Simulation summary

r2SCAN+rVV10 predicts that the reaction O-H* + Ru(EtCp)2 → O-Ru(EtCp)* + EtCpH (Ru(EtCp)2 = bis(ethylcyclopentadienyl)ruthenium) at a full inhibitor layer of butyl(dimethylamino)dimethylsilane (bound by SiMe2(nBu)(NMe2) + H* → SiC6H15* + C2H7N; 2.1 per nm²) on a-SiO2 (4.1 OH/nm²) (surface cell area 1.45 nm²) (remark: not checked against measurements; one patch of a glass that a learned potential made; the separated products may be too high; the slab has a lower form) has a ΔE_rxn (separated reactants → separated products) of 2.33 eV.
LAK ΔSCF on r2SCAN geometries predicts that a Zn atom (neighbours O at 1.89, 1.94, 2.11 and 2.13 Å; nearest metal Ga at 2.73 Å; 3.78 Å from the defect) at an O vacancy (charge +2; the missing O was bonded to 2 Ga and 1 Zn; nearest metals Ga at 1.9 Å, Zn at 1.9 Å, Ga at 2.0 Å, Zn at 3.2 Å and Zn at 3.3 Å) in amorphous InGaZnO4 quenched at 3 K/ps (remark: not checked against measurements; a learned potential made the glass; without the cell's charged background, about 0.2 eV higher per unit of positive charge) has a core-electron binding energy shift ΔCEBE of Zn 2p from the Zn mean in the defect-free film of 0.78 eV.
r2SCAN ΔSCF gives a complex of a Si dopant on an Al site and the H interstitial (Si_Al–H_i) in α-Al2O3 (charge 0, atom: O with 1 Si at 1.75 Å and 3 Al at 1.91 to 2.05 Å, 1.8 Å from the defect) (remark: such values missed their lab check) an O 1s BE shift vs. pristine crystal of 0.89 eV, an initial-state component of the oxygen 1s XPS chemical shift, referenced to the defect-free host of 0.93 eV and a core-hole screening component of the oxygen 1s XPS chemical shift vs. the defect-free crystal of -0.04 eV.
ωB97M-V/C-PCM//B3LYP-D4 predicts that the H2O2-induced oxidation in water of the Si–Ge linkage in a Si(GeH3)3–GeH3 cluster representing SiGe (3 additional explicit water molecules, 1 M etchant, stepwise oxidation) (remark: this method missed its lab check; the change with temperature is unreliable; ωB97M-V's barriers for Ge and SiGe are far above those from measured etch rates) has a lg(k/s⁻¹) per bond from Eyring theory at 80 °C and c(etchant) = 1 mol/L of -9.3.
harmonic transition-state theory on RPBE//rev-vdW-DF2 predicts that the reaction Zn(Me-amd)(C2H5)* → Zn(Me-amd)* + C2H5* on Ru(0001) (Me-amd: N,N'-dimethylacetamidinate) (remark: no saddle, as the path falls straight to the products; a reactant or product has no intact minimum) has a lg(k_rev/s⁻¹) at 300 °C, site-normalised, unit coverages of 6.0.
transition-state theory on HSE06-D3(BJ)//r2SCAN+rVV10 gives tricarbonyl(trimethylenemethane)ruthenium adsorbed on a full inhibitor layer of 1,2,4-triazole (bound by triazole + NH2* → C2H2N3* + NH3; 3.4 per nm²), less one molecule per cell, on amorphous Si3N4 with 4.3×10¹⁴ cm⁻² NH2 and 4.3×10¹⁴ cm⁻² NH (surface cell area 1.16 nm²) (remark: not checked against measurements; one patch of a glass that a learned potential made; the slab has a lower form; with estimated vibrations) an Arrhenius E_des for intact molecular desorption at 250 °C of 0.69 eV, a log10 of the first-order rate constant for molecular desorption in s⁻¹ at 150 °C of 9.4, a log10 of the first-order rate constant for molecular desorption in s⁻¹ at 250 °C of 10.9 and a log10 of the first-order rate constant for molecular desorption in s⁻¹ at 350 °C of 12.0.
harmonic transition-state theory on r2SCAN+rVV10//rev-vdW-DF2 gives the reaction AlHBr* → AlBr* + H* on Al-terminated Al3Ti(110) (remark: the same calculation in rev-vdW-DF2 missed its lab check on barriers) a log₁₀ of the forward rate constant kf (s⁻¹) at 200 °C of 9.4, a log₁₀ of the forward rate constant kf (s⁻¹) at 300 °C of 10.1, a log₁₀ of the forward rate constant kf (s⁻¹) at 400 °C of 10.6 and a lg(k_rev/s⁻¹) at 300 °C, site-normalised, unit coverages of 10.5.
harmonic transition-state theory on r2SCAN+rVV10//rev-vdW-DF2 predicts that the reaction SiHCl2* → SiHCl* + Cl* on Si-terminated Mo5Si3(110) (remark: the same calculation in rev-vdW-DF2 missed its lab check on barriers) has a log₁₀ of the forward rate constant kf (s⁻¹) at 200 °C of 2.7, a log₁₀ of the forward rate constant kf (s⁻¹) at 300 °C of 4.5, a log₁₀ of the forward rate constant kf (s⁻¹) at 400 °C of 5.7 and a lg(k_rev/s⁻¹) at 300 °C, site-normalised, unit coverages of 2.6.
HSE predicts that an O vacancy with added 2 H near the interface of Si4O5N2 on Si(001) (a-Si4O5N2 side of interface 1, d = 0.3 Å) (remark: one site in one model; shallow levels aren't counted) has a stable defect charge state q from VBM to CBM of Si of 0.00 e.
TASK predicts that nitrogen vacancy near the SiO2/GaN(1-100) interface (z = 0.6 Å into GaN, with z = 0 at interface 2, site surrounded by 3 Ga and 1 Si nearest neighbours) (remark: one site in one model; a metastable level in HSE06; the defect moves or rebonds away from this site; the same calculation in HSE06 missed its lab check) has a +1/0 trap level above the GaN valence band edge of 2.52 eV and a 0/-1 trap level above the GaN valence band edge of 2.52 eV.
HSE predicts that wurtzite AlN in which Be replaces 12.5% of the cations and 4.17% of the N sites are left vacant for charge compensation (unstressed, disorder represented by a single Al42Be6N46 quasirandom cell) (remark: the same calculation in r2SCAN+rVV10 missed its lab check) has an in-plane optical dielectric constant (perpendicular to c) of 4.09 and an electronic dielectric constant along [0001] of 4.26.
HSE06 on r2SCAN geometries gives a Ga atom (neighbours O at 1.84, 1.85, 1.87 and 1.87 Å; nearest metal Ga at 2.89 Å; 4.46 Å from the defect) at an O vacancy (charge +1; the missing O was bonded to 3 Ga; nearest metals Ga at 1.9 Å, Ga at 2.3 Å, Zn at 2.8 Å, Ga at 3.0 Å and Zn at 3.4 Å) in amorphous gallium-zinc oxide (1:1 Ga:Zn) (remark: not checked against measurements; a learned potential made the glass; this method's Ga and In couplings were 30 to 70% too small in two measured radicals; the isotropic part lacks core polarization; this form is never the stable one in HSE06) an isotropic hyperfine parameter for ⁶⁹Ga of 59.6 MHz, a principal value of A(⁶⁹Ga) with the smallest magnitude of 57.3 MHz, a ⁶⁹Ga hyperfine coupling Ayy (intermediate-magnitude principal value) of 57.4 MHz and a largest-magnitude ⁶⁹Ga A-tensor principal component of 64.1 MHz.